Relaxed structures from a DFT study of interstitial O near the interface of amorphous HfO2 on amorphous In2O3

They can include metastable forms and reference structures, such as a clean host or a free molecule. Learned potentials proposed many of the starting structures, and made any amorphous part.

A periodic cell (Hf40In52O159, charge +1, net moment 1 μB), relaxed in r2SCAN:
251
Lattice="11 0 0 0 11 0 0 0 26.2338" pbc="T T T"
O 10.895 9.479 0.024
O 9.534 7.118 0.249
Hf 7.729 8.14 0.189
O 5.862 9.437 0.198
Hf 5.563 5.557 0.31
O 0.09 4.49 0.363
In 1.812 5.688 0.543
In 9.884 0.254 0.566
O 1.071 0.786 0.648
O 3.855 6.479 0.553
O 7.845 0.884 0.664
O 2.823 3.544 1.047
O 3.92 0.88 1.129
O 2.682 9.598 1.182
In 6.015 0.237 1.323
In 4.327 8.334 1.438
In 0.79 2.861 1.494
O 6.475 7.218 1.635
O 8.629 9.325 1.66
O 9.884 1.966 1.913
In 10.637 8.238 1.904
In 7.912 2.915 1.988
O 5.61 4.684 2.098
O 1.393 7.127 2.118
O 3.549 1.16 2.389
O 6.002 2.041 2.411
In 1.812 10.907 2.578
In 4.229 3.233 2.74
O 1.001 4.619 2.904
O 8.297 4.771 2.925
O 0.038 10.002 3.208
O 5.716 10.188 3.168
O 1.232 1.816 3.378
In 6.595 5.944 3.449
O 4.167 7.555 3.4
In 7.548 9.147 3.389
In 10.168 5.284 3.677
O 9.879 7.383 3.738
In 2.321 6.41 3.824
In 10.119 1.378 3.954
O 8.089 2.055 4.021
O 3.451 4.527 4.242
In 6.28 0.927 4.535
O 7.079 7.587 4.572
O 2.598 10.485 4.588
O 4.373 2.023 4.653
In 1.51 3.528 4.694
O 10.339 3.351 4.776
In 4.184 8.996 4.917
O 7.94 10.493 4.913
In 0.758 9.555 5.211
O 2.191 7.967 5.345
O 6.41 4.971 5.403
O 1.146 5.523 5.538
In 8.252 3.536 5.578
O 10.633 0.442 5.729
O 9.185 5.435 5.714
In 8.92 7.458 5.696
In 4.791 3.698 5.864
In 3.184 0.842 6.147
O 5.063 10.641 6.127
O 6.665 2.326 6.248
O 1.805 2.503 6.46
O 10.303 8.836 6.54
O 4.584 7.878 6.695
In 8.933 10.496 6.711
In 2.593 6.681 7.036
In 10.709 4.901 7.084
In 6.005 6.308 7.166
O 7.557 7.868 7.221
O 4.167 5.167 7.26
O 9.586 3.047 7.427
O 4.183 2.298 7.478
In 0.286 1.534 7.55
O 1.835 10.832 7.593
In 5.973 1.326 7.906
In 5.688 9.281 7.933
O 1.567 5 8.123
O 7.353 10.716 8.098
O 10.069 6.459 8.333
O 10.084 0.058 8.43
In 2.937 3.562 8.57
O 7.262 5.1 8.584
O 1.68 7.667 8.614
In 0.326 9.217 8.641
O 4.665 10.905 9.006
In 8.245 7.125 9.121
O 5.925 7.579 9.142
In 8.663 3.433 9.345
O 1.485 2.112 9.359
In 2.627 0.289 9.602
O 6.599 2.338 9.627
In 0.705 6.027 9.741
O 9.519 8.824 9.727
O 10.462 4.29 9.879
In 8.587 10.769 10.024
O 4.025 4.151 10.194
In 6.016 4.455 10.184
O 1.315 9.95 10.468
O 9.31 1.767 10.64
O 6.653 9.969 10.834
In 5.553 0.767 10.887
In 0.333 2.861 11.081
O 7.899 7.265 11.213
In 5.67 7.958 11.197
O 3.576 1.089 11.33
O 7.836 4.236 11.274
O 3.555 7.403 11.266
O 1.642 4.726 11.497
O 0.437 7.136 11.459
O 5.724 5.849 11.752
In 9.663 8.243 11.842
In 1.982 8.572 11.889
In 3.636 5.392 11.964
O 9.017 10.266 12.081
In 8.263 2.563 12.42
O 6.714 1.166 12.512
O 0.962 1.593 12.733
O 10.22 3.675 12.839
In 7.675 5.806 12.759
In 3.043 2.214 13.022
In 0.221 5.499 12.962
O 4.437 3.688 13.115
O 5.827 8.667 13.198
In 7.191 10.24 13.247
O 0.201 9.042 13.297
In 10.494 10.994 13.316
O 9.494 6.767 13.423
O 3.123 9.075 13.557
O 9.274 1.574 14.005
O 7.215 3.532 14.137
O 1.583 3.966 14.209
O 3.981 6.086 14.159
O 3.66 1.016 14.595
Hf 0.127 2.666 14.592
O 6.707 6.053 14.578
O 0.793 6.466 14.735
Hf 4.529 8.099 14.725
O 8.741 9.292 14.687
Hf 5.391 4.346 14.793
In 2.254 10.441 14.828
O 6.906 0.377 15.143
O 0.509 0.558 15.123
Hf 10.454 8.047 15.132
Hf 2.432 5.53 15.517
Hf 7.946 2.241 15.594
O 9.694 3.672 15.623
O 1.214 8.845 15.725
O 3.593 3.874 15.916
O 6.172 8.451 15.855
O 3.871 9.771 16.086
Hf 4.941 0.641 16.182
O 5.911 2.636 16.23
O 9.252 6.567 16.267
O 3.353 7.196 16.332
Hf 7.162 6.865 16.434
Hf 8.098 10.108 16.48
O 9.147 0.871 16.572
O 0.904 2.465 16.585
O 5.706 5.386 16.7
O 10.076 9.433 16.893
Hf 9.416 4.769 17.269
Hf 0.101 0.771 17.375
O 8.054 3.265 17.448
O 1.745 5.08 17.363
Hf 2.298 8.547 17.384
O 6.264 10.748 17.472
O 3.683 1.198 17.617
Hf 2.583 3.145 17.628
O 7.863 8.398 17.753
O 1.551 10.443 17.86
Hf 6.258 4.016 17.983
O 0.676 7.516 18.125
O 7.669 5.644 18.229
O 4.417 3.469 18.536
O 10.623 4.479 18.777
Hf 9.938 8.647 18.788
O 8.5 10.409 18.798
O 1.518 1.696 18.938
O 10.103 1.577 19.01
Hf 6.591 9.695 19.107
O 3.186 9.067 19.208
Hf 2.947 0.18 19.351
Hf 1.228 5.855 19.353
O 5.854 7.858 19.361
O 2.15 3.918 19.623
O 3.168 6.3 19.556
O 9.098 7.205 19.884
O 4.987 10.742 19.898
Hf 0.26 2.951 20.097
O 6.159 4.494 20.065
Hf 7.177 6.427 20.184
O 10.529 9.913 20.228
Hf 8.969 0.617 20.398
Hf 4.106 3.69 20.497
Hf 4.05 7.692 20.506
O 7.228 1.814 20.555
O 0.55 7.436 20.652
O 3.69 1.726 20.769
O 7.217 10.255 21.038
O 0.314 4.935 21.171
O 1.951 10.772 21.2
O 9.606 2.512 21.299
O 8.461 5.161 21.265
Hf 5.656 0.8 21.508
O 5.517 6.675 21.507
Hf 0.877 9.115 21.716
Hf 7.479 3.512 21.778
Hf 9.935 6.549 21.817
O 1.113 2.487 21.97
O 3.233 4.777 21.956
O 7.845 7.624 21.971
O 5.407 2.882 22.12
O 2.824 8.087 22.058
O 9.37 0.141 22.344
O 10.052 8.545 22.633
O 4.285 10.949 22.712
Hf 2.494 1.074 22.785
Hf 8.086 9.584 22.856
Hf 1.355 4.473 22.992
Hf 10.279 1.818 23.232
O 6.51 4.811 23.17
O 0.688 6.478 23.206
Hf 6.544 6.83 23.352
O 6.826 0.34 23.466
O 8.252 2.792 23.453
Hf 4.5 4.455 23.555
O 6.191 8.856 23.61
O 3.052 2.856 23.741
O 0.851 0.626 23.817
O 1.189 9.056 23.826
O 9.239 6.299 23.882
O 10.784 3.689 23.962
O 4.61 6.472 23.983
Hf 2.658 7.33 24.013
O 2.539 5.237 24.507
Hf 5.063 10.326 24.497
Hf 10.505 7.885 24.666
O 8.605 9.021 24.789
O 3.166 0.46 24.863
O 3.547 8.943 24.948
O 9.422 1.148 24.966
Hf 7.502 1.801 25.029
In 9.47 4.771 25.324
O 6.911 6.565 25.406
O 5.572 1.138 25.529
O 5.036 3.943 25.468
O 1.298 7.373 25.604
Hf 1.815 10.098 25.56
In 3.641 2.338 25.731
O 7.905 3.598 26.137

A periodic cell (Hf40In52O159, charge +1, net moment 1 μB), relaxed in r2SCAN:
251
Lattice="11 0 0 0 11 0 0 0 26.2338" pbc="T T T"
Hf 7.705 8.062 0.234
O 9.527 7.103 0.262
O 5.825 9.336 0.271
O 10.975 4.499 0.445
Hf 5.659 5.446 0.381
In 1.828 5.578 0.421
O 3.924 6.363 0.534
In 9.812 0.232 0.587
O 1.002 0.74 0.611
O 7.792 0.879 0.692
O 2.697 3.67 0.921
In 4.09 8.326 1.187
O 2.24 9.316 1.215
In 6.017 0.135 1.448
In 0.784 2.815 1.38
O 3.516 1.542 1.519
O 6.67 6.974 1.635
O 8.625 9.351 1.647
O 3.948 0.182 1.815
O 9.9 1.949 1.905
In 10.679 8.337 1.858
In 7.925 2.855 2.048
O 1.409 7.077 2.061
O 5.645 4.543 2.162
In 1.937 0 2.532
O 6.092 1.916 2.579
In 4.273 3.076 2.772
O 1.082 4.897 2.901
O 8.328 4.678 3.035
O 4.163 7.639 3.222
O 0.092 10.112 3.181
O 1.358 1.936 3.281
O 5.864 10.094 3.359
In 6.638 5.877 3.478
In 7.713 9.082 3.463
In 10.183 5.352 3.644
O 9.906 7.475 3.697
In 2.465 6.43 3.821
In 10.255 1.39 3.938
O 8.227 1.998 4.088
O 3.522 4.506 4.206
O 2.672 10.536 4.546
In 6.385 0.891 4.592
O 7.155 7.516 4.603
O 4.389 1.988 4.66
O 10.458 3.406 4.693
In 1.585 3.592 4.673
In 4.32 9.057 4.79
O 8.046 10.438 4.979
In 0.834 9.584 5.16
O 2.275 8.008 5.276
O 6.466 4.953 5.431
In 8.329 3.548 5.543
O 1.269 5.564 5.574
O 10.745 0.473 5.729
O 9.282 5.458 5.686
In 9.001 7.474 5.757
In 4.842 3.682 5.861
In 3.23 0.851 6.154
O 6.722 2.338 6.244
O 5.129 10.68 6.172
O 1.859 2.543 6.444
O 10.402 8.863 6.531
O 4.656 7.903 6.59
In 9.034 10.533 6.74
In 2.653 6.72 7.006
In 10.788 4.917 7.076
In 6.046 6.331 7.143
O 4.213 5.188 7.236
O 7.605 7.888 7.241
O 9.642 3.077 7.393
In 0.359 1.567 7.55
O 4.232 2.316 7.484
O 1.901 10.862 7.602
In 6.02 1.332 7.9
In 5.727 9.302 7.892
O 1.618 5.025 8.144
O 7.418 10.735 8.114
O 10.108 6.485 8.301
O 10.158 0.092 8.446
In 2.985 3.586 8.561
O 7.302 5.131 8.585
O 1.732 7.687 8.592
In 0.383 9.238 8.636
O 4.712 10.923 9.016
In 8.283 7.137 9.124
O 5.916 7.607 9.117
In 8.69 3.457 9.325
O 1.526 2.139 9.363
In 2.671 0.311 9.608
O 6.635 2.368 9.616
In 0.741 6.052 9.733
O 9.56 8.845 9.717
O 10.483 4.316 9.868
In 8.62 10.789 10.022
O 4.056 4.171 10.196
In 6.045 4.483 10.176
O 1.353 9.967 10.463
O 9.33 1.794 10.631
In 5.582 0.793 10.88
O 6.671 9.983 10.861
In 0.349 2.881 11.075
O 7.912 7.291 11.202
In 5.672 7.985 11.178
O 3.604 1.107 11.338
O 7.856 4.269 11.275
O 3.56 7.418 11.267
O 1.655 4.739 11.505
O 0.448 7.15 11.454
O 5.735 5.877 11.745
In 9.677 8.264 11.835
In 1.99 8.589 11.892
In 3.651 5.408 11.962
O 9.028 10.285 12.076
In 8.275 2.591 12.415
O 6.731 1.192 12.512
O 0.964 1.607 12.735
O 10.226 3.689 12.837
In 7.67 5.839 12.76
In 3.043 2.224 13.022
In 0.225 5.513 12.959
O 4.431 3.704 13.12
O 5.824 8.67 13.198
In 7.186 10.252 13.231
In 10.491 0.009 13.324
O 0.2 9.056 13.294
O 9.495 6.788 13.419
O 3.119 9.091 13.564
O 9.267 1.589 14.007
O 7.202 3.541 14.141
O 1.571 3.981 14.219
O 3.975 6.099 14.163
O 3.644 1.032 14.603
Hf 0.117 2.679 14.597
O 6.702 6.062 14.586
O 0.782 6.479 14.738
Hf 4.523 8.113 14.724
O 8.732 9.309 14.684
Hf 5.382 4.355 14.798
In 2.24 10.455 14.832
O 6.883 0.38 15.144
O 0.495 0.571 15.131
Hf 10.435 8.054 15.131
Hf 2.421 5.539 15.518
Hf 7.925 2.244 15.59
O 9.677 3.68 15.623
O 1.189 8.863 15.723
O 3.576 3.883 15.925
O 6.166 8.467 15.858
O 3.855 9.782 16.09
Hf 4.92 0.648 16.19
O 5.89 2.642 16.233
O 9.228 6.576 16.269
O 3.335 7.21 16.333
Hf 7.141 6.873 16.445
Hf 8.072 10.11 16.481
O 9.118 0.876 16.58
O 0.876 2.472 16.597
O 5.684 5.394 16.704
O 10.051 9.449 16.906
Hf 9.391 4.773 17.267
Hf 0.067 0.777 17.384
O 8.03 3.271 17.445
O 1.721 5.087 17.363
Hf 2.264 8.551 17.379
O 6.241 10.757 17.485
O 3.655 1.199 17.626
Hf 2.557 3.15 17.629
O 7.848 8.406 17.759
O 1.517 10.447 17.865
Hf 6.232 4.018 17.985
O 0.642 7.516 18.115
O 7.643 5.647 18.236
O 4.39 3.469 18.541
O 10.594 4.474 18.776
Hf 9.906 8.65 18.796
O 8.469 10.412 18.824
O 1.482 1.697 18.948
O 10.065 1.575 19.033
Hf 6.562 9.701 19.119
O 3.151 9.078 19.197
Hf 1.197 5.851 19.343
O 5.825 7.863 19.343
Hf 2.911 0.183 19.354
O 2.119 3.917 19.624
O 3.129 6.309 19.553
O 9.049 7.222 19.901
O 4.948 10.732 19.922
Hf 0.222 2.947 20.106
O 6.13 4.483 20.072
Hf 7.138 6.423 20.191
O 10.495 9.918 20.244
Hf 8.93 0.615 20.427
Hf 4.082 3.68 20.503
Hf 4.016 7.706 20.489
O 7.19 1.808 20.594
O 0.504 7.436 20.633
O 3.662 1.718 20.783
O 7.172 10.258 21.067
O 0.271 4.924 21.169
O 1.918 10.77 21.213
O 9.569 2.507 21.334
O 8.431 5.152 21.259
Hf 5.61 0.794 21.532
O 5.472 6.682 21.474
Hf 0.835 9.108 21.707
Hf 7.441 3.516 21.806
Hf 9.895 6.542 21.813
O 1.075 2.476 21.982
O 3.19 4.745 21.956
O 7.798 7.611 21.999
O 2.79 8.107 22.045
O 5.372 2.877 22.14
O 9.317 0.135 22.381
O 10.014 8.534 22.637
Hf 2.448 1.067 22.805
O 4.245 10.959 22.765
Hf 8.039 9.57 22.883
Hf 1.315 4.458 22.973
O 6.454 4.837 23.148
O 0.685 6.48 23.165
Hf 10.223 1.816 23.267
Hf 6.441 6.86 23.349
O 6.769 0.356 23.544
O 8.199 2.819 23.508
Hf 4.458 4.442 23.569
O 6.104 8.884 23.596
O 0.802 0.615 23.844
O 3.03 2.825 23.76
O 1.163 9.042 23.822
O 9.256 6.251 23.888
O 4.513 6.486 23.898
O 10.774 3.672 24.002
Hf 2.601 7.323 23.984
O 2.5 5.222 24.486
Hf 5.015 10.335 24.554
Hf 10.451 7.845 24.665
O 8.524 8.943 24.778
O 3.121 0.422 24.919
O 9.353 1.173 25.003
Hf 7.418 1.799 25.078
O 3.495 8.901 25.077
In 9.41 4.734 25.341
O 5.048 3.892 25.45
O 6.842 6.556 25.368
Hf 1.7 10.099 25.535
O 1.242 7.304 25.592
O 5.505 1.078 25.672
In 3.631 2.304 25.761
O 7.806 3.631 26.208
O 10.782 9.467 26.175

A periodic cell (Hf40In52O159, charge +1, net moment 1 μB), relaxed in r2SCAN:
251
Lattice="11 0 0 0 11 0 0 0 26.2338" pbc="T T T"
Hf 7.705 8.064 0.234
O 9.528 7.105 0.261
O 5.826 9.337 0.271
O 10.976 4.5 0.442
Hf 5.661 5.446 0.38
In 1.828 5.579 0.418
O 3.927 6.364 0.532
In 9.812 0.234 0.587
O 1.003 0.741 0.612
O 7.792 0.882 0.693
O 2.696 3.672 0.92
In 4.09 8.326 1.187
O 2.24 9.317 1.215
In 6.017 0.136 1.448
In 0.784 2.817 1.381
O 3.517 1.544 1.519
O 6.674 6.974 1.635
O 8.626 9.353 1.646
O 3.948 0.184 1.816
O 9.9 1.95 1.905
In 10.68 8.337 1.857
In 7.926 2.855 2.049
O 1.408 7.072 2.061
O 5.645 4.545 2.162
In 1.937 0.001 2.532
O 6.092 1.917 2.58
In 4.273 3.077 2.773
O 1.079 4.895 2.902
O 8.327 4.676 3.043
O 4.163 7.638 3.222
O 0.094 10.111 3.181
O 1.358 1.936 3.282
O 5.864 10.094 3.358
In 6.637 5.878 3.478
In 7.713 9.081 3.461
In 10.183 5.353 3.647
O 9.905 7.475 3.696
In 2.465 6.429 3.822
In 10.257 1.39 3.938
O 8.228 1.994 4.088
O 3.521 4.506 4.206
O 2.673 10.536 4.546
In 6.386 0.89 4.592
O 7.155 7.517 4.603
O 4.388 1.988 4.661
O 10.457 3.407 4.693
In 1.584 3.592 4.675
In 4.321 9.057 4.79
O 8.045 10.436 4.98
In 0.835 9.584 5.16
O 2.275 8.008 5.276
O 6.465 4.954 5.432
In 8.329 3.549 5.54
O 1.267 5.564 5.574
O 10.746 0.473 5.729
O 9.282 5.459 5.689
In 8.999 7.475 5.756
In 4.842 3.682 5.861
In 3.231 0.851 6.154
O 6.722 2.339 6.243
O 5.13 10.68 6.171
O 1.86 2.544 6.445
O 10.402 8.863 6.531
O 4.657 7.903 6.59
In 9.035 10.534 6.74
In 2.653 6.72 7.007
In 10.787 4.918 7.079
In 6.046 6.331 7.143
O 4.212 5.187 7.236
O 7.605 7.888 7.241
O 9.641 3.076 7.392
O 4.232 2.316 7.484
In 0.359 1.567 7.55
O 1.901 10.862 7.6
In 6.021 1.332 7.899
In 5.728 9.302 7.892
O 1.619 5.026 8.144
O 7.419 10.735 8.114
O 10.109 6.487 8.304
O 10.158 0.092 8.446
In 2.985 3.586 8.561
O 7.302 5.131 8.584
O 1.733 7.687 8.593
In 0.381 9.236 8.637
O 4.712 10.922 9.015
In 8.282 7.137 9.126
O 5.916 7.607 9.117
In 8.69 3.456 9.323
O 1.527 2.139 9.363
In 2.671 0.309 9.606
O 6.635 2.368 9.614
In 0.743 6.052 9.735
O 9.559 8.846 9.718
O 10.485 4.314 9.863
In 8.62 10.789 10.022
O 4.056 4.171 10.195
In 6.045 4.484 10.176
O 1.353 9.967 10.463
O 9.33 1.794 10.631
In 5.583 0.793 10.878
O 6.672 9.982 10.86
In 0.349 2.881 11.074
O 7.911 7.291 11.203
In 5.672 7.985 11.178
O 3.605 1.104 11.336
O 7.857 4.269 11.273
O 3.56 7.418 11.268
O 1.654 4.741 11.503
O 0.448 7.151 11.454
O 5.735 5.877 11.745
In 9.676 8.264 11.836
In 1.99 8.59 11.893
In 3.65 5.408 11.961
O 9.028 10.286 12.076
In 8.275 2.592 12.414
O 6.73 1.193 12.51
O 0.965 1.609 12.735
O 10.226 3.69 12.834
In 7.67 5.837 12.761
In 3.045 2.222 13.019
In 0.225 5.514 12.96
O 4.429 3.705 13.12
O 5.823 8.672 13.197
In 7.186 10.253 13.231
In 10.491 0.01 13.323
O 0.199 9.057 13.295
O 9.495 6.788 13.42
O 3.119 9.093 13.564
O 9.266 1.591 14.006
O 7.201 3.544 14.139
O 1.568 3.986 14.219
O 3.975 6.1 14.163
O 3.645 1.033 14.603
Hf 0.116 2.681 14.596
O 6.701 6.064 14.586
O 0.782 6.484 14.737
Hf 4.522 8.114 14.724
O 8.732 9.31 14.685
Hf 5.381 4.358 14.797
In 2.24 10.457 14.832
O 6.882 0.383 15.144
O 0.494 0.573 15.13
Hf 10.435 8.056 15.131
Hf 2.42 5.542 15.518
Hf 7.925 2.247 15.588
O 9.676 3.683 15.622
O 1.188 8.866 15.723
O 3.575 3.885 15.924
O 6.165 8.469 15.858
O 3.854 9.784 16.09
Hf 4.92 0.65 16.19
O 5.889 2.645 16.231
O 9.229 6.579 16.269
O 3.334 7.213 16.332
Hf 7.141 6.876 16.445
Hf 8.071 10.113 16.481
O 9.117 0.879 16.579
O 0.875 2.473 16.597
O 5.683 5.396 16.704
O 10.052 9.454 16.907
Hf 9.39 4.775 17.266
Hf 0.066 0.778 17.384
O 8.029 3.274 17.443
O 1.719 5.089 17.362
Hf 2.264 8.553 17.379
O 6.241 10.76 17.485
O 3.655 1.202 17.626
Hf 2.556 3.152 17.629
O 7.848 8.409 17.758
O 1.517 10.45 17.865
Hf 6.231 4.021 17.984
O 0.641 7.518 18.114
O 7.643 5.65 18.236
O 4.39 3.471 18.54
O 10.593 4.476 18.776
Hf 9.906 8.653 18.796
O 8.468 10.415 18.824
O 1.482 1.699 18.948
O 10.064 1.577 19.032
Hf 6.562 9.704 19.119
O 3.151 9.08 19.196
Hf 1.196 5.854 19.342
O 5.825 7.865 19.342
Hf 2.91 0.185 19.353
O 2.118 3.919 19.624
O 3.128 6.312 19.552
O 9.048 7.225 19.9
O 4.948 10.735 19.921
Hf 0.222 2.949 20.105
O 6.13 4.485 20.071
Hf 7.137 6.425 20.19
O 10.495 9.92 20.244
Hf 8.93 0.617 20.427
Hf 4.082 3.683 20.502
Hf 4.015 7.708 20.488
O 7.19 1.81 20.594
O 0.503 7.438 20.633
O 3.662 1.72 20.783
O 7.171 10.26 21.067
O 0.271 4.927 21.169
O 1.918 10.773 21.213
O 9.568 2.51 21.334
O 8.43 5.154 21.259
Hf 5.609 0.796 21.531
O 5.472 6.685 21.473
Hf 0.835 9.11 21.707
Hf 7.441 3.518 21.806
Hf 9.895 6.544 21.813
O 1.075 2.478 21.98
O 3.19 4.747 21.955
O 7.797 7.613 21.999
O 2.79 8.109 22.044
O 5.371 2.88 22.14
O 9.317 0.138 22.381
O 10.013 8.537 22.636
Hf 2.447 1.069 22.805
O 4.245 10.961 22.765
Hf 8.039 9.573 22.883
Hf 1.315 4.46 22.972
O 6.454 4.84 23.147
O 0.685 6.482 23.164
Hf 10.222 1.818 23.267
Hf 6.44 6.863 23.348
O 6.77 0.358 23.545
O 8.198 2.822 23.509
Hf 4.458 4.444 23.568
O 6.105 8.886 23.595
O 0.801 0.618 23.843
O 3.029 2.827 23.759
O 1.163 9.045 23.821
O 9.256 6.254 23.888
O 4.512 6.488 23.895
O 10.774 3.674 24
Hf 2.601 7.325 23.983
O 2.5 5.224 24.484
Hf 5.014 10.337 24.554
Hf 10.451 7.847 24.664
O 8.524 8.945 24.778
O 3.12 0.423 24.919
O 9.353 1.176 25.003
Hf 7.417 1.801 25.078
O 3.496 8.903 25.076
In 9.41 4.737 25.341
O 5.048 3.893 25.449
O 6.842 6.558 25.368
Hf 1.701 10.1 25.536
O 1.244 7.307 25.591
O 5.505 1.079 25.673
In 3.63 2.305 25.76
O 7.804 3.635 26.209
O 10.782 9.469 26.174

A periodic cell (Hf40In52O159, charge +2), relaxed in r2SCAN:
251
Lattice="11 0 0 0 11 0 0 0 26.2338" pbc="T T T"
Hf 7.711 8.112 0.164
O 5.874 9.405 0.227
O 9.509 7.166 0.328
Hf 5.637 5.371 0.359
O 10.928 4.505 0.477
In 1.854 5.562 0.548
In 9.726 0.175 0.629
O 1.114 0.735 0.565
O 7.693 0.851 0.698
O 3.966 6.379 0.714
O 2.692 3.589 0.977
O 2.255 8.659 1.053
In 0.72 2.767 1.238
In 5.752 0.272 1.394
O 3.801 1.21 1.598
O 6.622 7.099 1.691
In 4.755 8.147 1.656
O 8.6 9.389 1.662
O 3.152 9.532 1.761
O 9.868 1.918 1.852
In 10.555 8.42 1.892
O 1.615 7.79 2.007
In 7.911 2.905 2.058
O 5.69 4.488 2.143
In 2.109 0.245 2.534
O 6.142 1.897 2.672
In 4.227 3.001 2.715
O 1.194 5.301 2.735
O 8.331 4.795 2.941
O 0.18 10.288 3.044
O 5.598 9.919 3.117
O 1.389 2.099 3.187
In 7.549 9.178 3.416
In 10.215 5.414 3.536
In 6.566 5.897 3.516
O 4.437 7.331 3.595
O 10.184 7.545 3.774
In 10.293 1.479 3.893
In 2.523 6.454 3.861
O 8.275 2.116 4.121
O 3.542 4.462 4.157
O 10.534 3.518 4.534
O 7.34 7.53 4.519
O 2.652 10.609 4.54
In 6.375 1.009 4.639
In 1.623 3.655 4.646
O 4.381 1.994 4.667
In 4.246 9.075 4.887
O 7.907 10.529 4.915
In 0.776 9.59 5.001
O 2.273 8.075 5.246
O 6.476 4.998 5.452
In 8.339 3.628 5.571
O 9.348 5.482 5.63
O 1.354 5.593 5.576
O 10.706 0.514 5.667
In 4.828 3.721 5.842
In 9.052 7.487 5.765
O 5.121 10.694 6.13
In 3.215 0.88 6.177
O 6.718 2.408 6.272
O 1.828 2.566 6.406
O 10.388 8.947 6.47
O 4.625 7.945 6.68
In 8.999 10.591 6.666
In 10.831 4.953 7.049
In 2.672 6.768 7.029
O 4.215 5.215 7.226
In 6.037 6.357 7.189
O 7.6 7.904 7.212
O 9.664 3.128 7.352
In 0.352 1.59 7.531
O 4.215 2.354 7.472
O 1.888 10.909 7.622
In 6.008 1.387 7.923
In 5.74 9.34 7.934
O 1.632 5.067 8.149
O 7.407 10.778 8.066
O 10.107 6.522 8.244
O 10.124 0.129 8.393
In 2.986 3.619 8.577
O 7.316 5.143 8.591
O 1.709 7.732 8.578
In 0.381 9.301 8.597
O 4.702 10.966 9.001
In 8.293 7.17 9.11
O 5.949 7.617 9.124
In 8.702 3.487 9.318
O 1.518 2.178 9.353
In 2.658 0.351 9.626
O 6.641 2.389 9.636
In 0.726 6.094 9.718
O 9.57 8.873 9.693
O 10.485 4.355 9.861
In 8.62 10.811 10.001
O 4.071 4.203 10.193
In 6.061 4.497 10.196
O 1.342 9.992 10.457
O 9.337 1.818 10.61
O 6.67 9.994 10.804
In 5.578 0.801 10.895
In 0.352 2.91 11.073
O 7.931 7.305 11.192
O 3.567 7.427 11.246
In 5.68 7.994 11.182
O 3.603 1.134 11.345
O 7.871 4.281 11.288
O 0.454 7.165 11.448
O 1.66 4.752 11.504
O 5.745 5.895 11.755
In 9.689 8.283 11.823
In 1.999 8.604 11.872
In 3.657 5.42 11.967
O 9.031 10.298 12.058
In 8.284 2.594 12.417
O 6.751 1.18 12.508
O 0.959 1.611 12.725
O 10.233 3.695 12.842
In 7.684 5.858 12.757
In 3.032 2.241 13.046
In 0.234 5.52 12.954
O 4.444 3.704 13.114
O 5.83 8.683 13.193
In 7.206 10.25 13.239
In 10.507 0.015 13.302
O 0.207 9.061 13.292
O 9.508 6.799 13.415
O 3.121 9.076 13.557
O 9.274 1.582 14.005
O 7.202 3.507 14.153
O 1.594 3.953 14.215
O 3.976 6.092 14.165
O 3.643 1.017 14.602
Hf 0.119 2.672 14.598
O 6.713 6.034 14.584
O 0.783 6.452 14.749
Hf 4.524 8.105 14.723
O 8.728 9.295 14.674
Hf 5.395 4.332 14.796
In 2.24 10.434 14.828
O 6.887 0.365 15.147
O 0.501 0.561 15.128
Hf 10.433 8.039 15.122
Hf 2.431 5.52 15.524
Hf 7.932 2.22 15.597
O 9.68 3.662 15.634
O 1.189 8.842 15.725
O 3.583 3.86 15.931
O 6.177 8.441 15.853
O 3.858 9.761 16.084
Hf 4.918 0.631 16.187
O 5.894 2.618 16.245
O 9.227 6.553 16.28
O 3.341 7.193 16.339
Hf 7.14 6.84 16.444
Hf 8.064 10.081 16.475
O 9.125 0.84 16.581
O 0.877 2.458 16.605
O 5.688 5.365 16.707
O 10.036 9.392 16.895
Hf 9.392 4.748 17.279
Hf 0.075 0.759 17.378
O 1.737 5.066 17.376
Hf 2.259 8.525 17.383
O 8.035 3.244 17.456
O 6.234 10.72 17.475
O 3.65 1.173 17.626
Hf 2.565 3.123 17.632
O 7.828 8.37 17.776
O 1.519 10.42 17.867
Hf 6.232 3.986 17.989
O 0.645 7.487 18.135
O 7.636 5.617 18.249
O 4.393 3.43 18.561
O 10.598 4.444 18.79
Hf 9.879 8.599 18.777
O 8.458 10.382 18.817
O 10.067 1.541 19.036
O 1.483 1.665 18.953
Hf 6.55 9.67 19.111
O 3.15 9.033 19.217
Hf 2.905 0.148 19.353
Hf 1.205 5.811 19.351
O 5.819 7.834 19.402
O 2.118 3.878 19.641
O 3.147 6.242 19.595
O 9.055 7.162 19.912
O 4.952 10.739 19.9
Hf 0.223 2.913 20.114
O 6.13 4.448 20.088
Hf 7.13 6.383 20.202
O 10.485 9.858 20.227
Hf 8.936 0.574 20.416
Hf 4.079 3.675 20.517
Hf 4.003 7.66 20.526
O 7.205 1.778 20.607
O 0.516 7.369 20.656
O 3.63 1.7 20.823
O 7.171 10.216 21.06
O 0.269 4.867 21.197
O 1.911 10.724 21.212
O 9.571 2.462 21.347
O 8.409 5.108 21.298
Hf 5.628 0.758 21.524
O 5.451 6.607 21.519
Hf 0.811 9.059 21.688
Hf 7.431 3.473 21.835
Hf 9.897 6.483 21.816
O 1.057 2.422 22.002
O 3.179 4.712 21.992
O 7.771 7.557 22.006
O 2.771 8.049 22.08
O 5.366 2.837 22.152
O 9.341 0.075 22.371
O 9.986 8.459 22.614
Hf 2.518 1.068 22.746
O 4.265 10.896 22.726
Hf 8.04 9.513 22.856
Hf 1.319 4.41 23.013
O 6.445 4.761 23.234
O 0.653 6.406 23.206
Hf 10.221 1.761 23.252
Hf 6.437 6.785 23.365
O 6.793 0.304 23.522
O 8.244 2.782 23.529
Hf 4.421 4.389 23.614
O 6.131 8.816 23.637
O 0.84 0.519 23.816
O 2.993 2.803 23.794
O 1.063 8.944 23.809
O 9.22 6.201 23.929
O 4.515 6.441 23.988
Hf 2.584 7.283 24.03
O 10.802 3.579 24.056
O 2.501 5.182 24.537
Hf 4.99 10.258 24.541
Hf 10.447 7.762 24.685
O 3.142 0.444 24.849
O 8.578 8.954 24.776
O 9.375 1.105 25.017
O 3.376 8.973 24.961
Hf 7.419 1.715 25.068
In 9.383 4.62 25.302
Hf 1.6 10.223 25.303
O 6.85 6.541 25.429
O 4.967 3.844 25.513
O 5.474 1.067 25.589
O 1.195 7.177 25.63
In 3.584 2.207 25.863
O 7.765 3.586 26.196
O 10.838 9.49 26.204
